1. La3Cu4P4 (Immm): r2SCAN imaginary dielectric function ε_2 (interband only) at 3 eV 12, imaginary dielectric function ε_2 (interband only) at 5 eV 7.2
2. SrRu2Sn3 (Cmcm): r2SCAN imaginary dielectric function ε_2 (interband only) at 3 eV 9.3, imaginary dielectric function ε_2 (interband only) at 5 eV 11
3. Y7Sn3C2 (I4/mmm): r2SCAN imaginary dielectric function ε_2 (interband only) at 0.5 eV 27, imaginary dielectric function ε_2 (interband only) at 0.75 eV 15, imaginary dielectric function ε_2 (interband only) at 1 eV 13, imaginary dielectric function ε_2 (interband only) at 1.25 eV 16, imaginary dielectric function ε_2 (interband only) at 1.5 eV 16, imaginary dielectric function ε_2 (interband only) at 2 eV 17
4. Mg2Sb (I4/mmm): r2SCAN imaginary dielectric function ε_2 (interband only) at 0.5 eV 0.52, imaginary dielectric function ε_2 (interband only) at 0.75 eV 1.0, imaginary dielectric function ε_2 (interband only) at 1 eV 2.3, imaginary dielectric function ε_2 (interband only) at 1.25 eV 12, imaginary dielectric function ε_2 (interband only) at 1.5 eV 17, imaginary dielectric function ε_2 (interband only) at 2 eV 21
5. Y3PtGa3 (C2/m): r2SCAN imaginary dielectric function ε_2 (interband only) at 0.5 eV 44, imaginary dielectric function ε_2 (interband only) at 0.75 eV 44, imaginary dielectric function ε_2 (interband only) at 1 eV 37, imaginary dielectric function ε_2 (interband only) at 1.25 eV 25, imaginary dielectric function ε_2 (interband only) at 1.5 eV 21, imaginary dielectric function ε_2 (interband only) at 2 eV 13
6. Sr2Mg4Au3Zn (P-4m2): r2SCAN imaginary dielectric function ε_2 (interband only) at 0.5 eV 89, imaginary dielectric function ε_2 (interband only) at 0.75 eV 63, imaginary dielectric function ε_2 (interband only) at 1 eV 42, imaginary dielectric function ε_2 (interband only) at 1.25 eV 27, imaginary dielectric function ε_2 (interband only) at 1.5 eV 16, imaginary dielectric function ε_2 (interband only) at 2 eV 11
7. Sr3Ni4Cu4 (I-43m): r2SCAN imaginary dielectric function ε_2 (interband only) at 3 eV 8.4, imaginary dielectric function ε_2 (interband only) at 5 eV 4.7
8. Ca2IrAl3 (R-3m): r2SCAN imaginary dielectric function ε_2 (interband only) at 3 eV 8.9, imaginary dielectric function ε_2 (interband only) at 5 eV 6.1
9. SrIrSn3 (I4mm): r2SCAN imaginary dielectric function ε_2 (interband only) at 0.5 eV 48, imaginary dielectric function ε_2 (interband only) at 0.75 eV 30, imaginary dielectric function ε_2 (interband only) at 1 eV 33, imaginary dielectric function ε_2 (interband only) at 1.25 eV 53, imaginary dielectric function ε_2 (interband only) at 1.5 eV 23, imaginary dielectric function ε_2 (interband only) at 2 eV 16
10. La7Sb (Fm-3m): r2SCAN imaginary dielectric function ε_2 (interband only) at 3 eV 8.7, imaginary dielectric function ε_2 (interband only) at 5 eV 5.5
11. Zr4SnC2S (P-6m2): r2SCAN imaginary dielectric function ε_2 (interband only) at 3 eV 12, imaginary dielectric function ε_2 (interband only) at 5 eV 9.9
12. Ni3SiB (C2/m): r2SCAN imaginary dielectric function ε_2 (interband only) at 3 eV 12, imaginary dielectric function ε_2 (interband only) at 5 eV 9.6
13. La3Ge2Si4 (C2/m): r2SCAN imaginary dielectric function ε_2 (interband only) at 3 eV 10, imaginary dielectric function ε_2 (interband only) at 5 eV 7.4
14. HfTiMnIr (F-43m): r2SCAN imaginary dielectric function ε_2 (interband only) at 3 eV 25, imaginary dielectric function ε_2 (interband only) at 5 eV 15
15. PdCu2Ga2 (C2/m): r2SCAN imaginary dielectric function ε_2 (interband only) at 0.5 eV 44, imaginary dielectric function ε_2 (interband only) at 0.75 eV 34, imaginary dielectric function ε_2 (interband only) at 1 eV 28, imaginary dielectric function ε_2 (interband only) at 1.25 eV 24, imaginary dielectric function ε_2 (interband only) at 1.5 eV 20, imaginary dielectric function ε_2 (interband only) at 2 eV 15
16. Y6Rh5In (Immm): r2SCAN imaginary dielectric function ε_2 (interband only) at 3 eV 9.6, imaginary dielectric function ε_2 (interband only) at 5 eV 9.8
17. ScAuAl (P-62m): r2SCAN imaginary dielectric function ε_2 (interband only) at 3 eV 12, imaginary dielectric function ε_2 (interband only) at 5 eV 6.6
18. BaAg2InGa (Imm2): r2SCAN imaginary dielectric function ε_2 (interband only) at 3 eV 7.2, imaginary dielectric function ε_2 (interband only) at 5 eV 4.7
19. LaPdIn6 (P4/mmm): r2SCAN imaginary dielectric function ε_2 (interband only) at 3 eV 15, imaginary dielectric function ε_2 (interband only) at 5 eV 4.7
20. Ba2ZnGa2 (Immm): r2SCAN imaginary dielectric function ε_2 (interband only) at 0.5 eV 31, imaginary dielectric function ε_2 (interband only) at 0.75 eV 18, imaginary dielectric function ε_2 (interband only) at 1 eV 16, imaginary dielectric function ε_2 (interband only) at 1.25 eV 15, imaginary dielectric function ε_2 (interband only) at 1.5 eV 14, imaginary dielectric function ε_2 (interband only) at 2 eV 14
21. RhGaGe (F-43m): r2SCAN imaginary dielectric function ε_2 (interband only) at 3 eV 15, imaginary dielectric function ε_2 (interband only) at 5 eV 5.1
22. SrCu3Ga2 (P6/mmm): r2SCAN imaginary dielectric function ε_2 (interband only) at 0.5 eV 122, imaginary dielectric function ε_2 (interband only) at 0.75 eV 39, imaginary dielectric function ε_2 (interband only) at 1 eV 16, imaginary dielectric function ε_2 (interband only) at 1.25 eV 14, imaginary dielectric function ε_2 (interband only) at 1.5 eV 12, imaginary dielectric function ε_2 (interband only) at 2 eV 14
23. AuZn (I41/amd): r2SCAN imaginary dielectric function ε_2 (interband only) at 0.5 eV 13, imaginary dielectric function ε_2 (interband only) at 0.75 eV 31, imaginary dielectric function ε_2 (interband only) at 1 eV 21, imaginary dielectric function ε_2 (interband only) at 1.25 eV 31, imaginary dielectric function ε_2 (interband only) at 1.5 eV 34, imaginary dielectric function ε_2 (interband only) at 2 eV 23
24. TaV2Sb (P42/mmc): r2SCAN imaginary dielectric function ε_2 (interband only) at 3 eV 18, imaginary dielectric function ε_2 (interband only) at 5 eV 8.4
25. Dy2Pd2Cd (P4/mbm): r2SCAN imaginary dielectric function ε_2 (interband only) at 0.5 eV 92, imaginary dielectric function ε_2 (interband only) at 0.75 eV 61, imaginary dielectric function ε_2 (interband only) at 1 eV 37, imaginary dielectric function ε_2 (interband only) at 1.25 eV 22, imaginary dielectric function ε_2 (interband only) at 1.5 eV 19, imaginary dielectric function ε_2 (interband only) at 2 eV 11
26. CaY2MgO (P4/mmm): r2SCAN imaginary dielectric function ε_2 (interband only) at 3 eV 7.1, imaginary dielectric function ε_2 (interband only) at 5 eV 2.8
27. Y6Sb2AsSe3 (C2/m): r2SCAN+rVV10 imaginary dielectric function ε_2 (interband only) at 3 eV 7.9, imaginary dielectric function ε_2 (interband only) at 5 eV 8.2
28. Ag5SF5 (C2/m): r2SCAN imaginary dielectric function ε_2 (interband only) at 3 eV 0.61, imaginary dielectric function ε_2 (interband only) at 5 eV 2.6
29. YZr2Co2 (I4/mmm): r2SCAN imaginary dielectric function ε_2 (interband only) at 3 eV 17, imaginary dielectric function ε_2 (interband only) at 5 eV 8.5
30. KSn2 (P63/mmc): r2SCAN imaginary dielectric function ε_2 (interband only) at 0.5 eV 75, imaginary dielectric function ε_2 (interband only) at 0.75 eV 60, imaginary dielectric function ε_2 (interband only) at 1 eV 36, imaginary dielectric function ε_2 (interband only) at 1.25 eV 27, imaginary dielectric function ε_2 (interband only) at 1.5 eV 20, imaginary dielectric function ε_2 (interband only) at 2 eV 13
31. La2InBi4 (P-4m2): r2SCAN+rVV10 imaginary dielectric function ε_2 (interband only) at 3 eV 17, imaginary dielectric function ε_2 (interband only) at 5 eV 7.3
32. TaPt2Cu2 (C2/m): r2SCAN imaginary dielectric function ε_2 (interband only) at 0.5 eV 22, imaginary dielectric function ε_2 (interband only) at 0.75 eV 20, imaginary dielectric function ε_2 (interband only) at 1 eV 20, imaginary dielectric function ε_2 (interband only) at 1.25 eV 28, imaginary dielectric function ε_2 (interband only) at 1.5 eV 29, imaginary dielectric function ε_2 (interband only) at 2 eV 27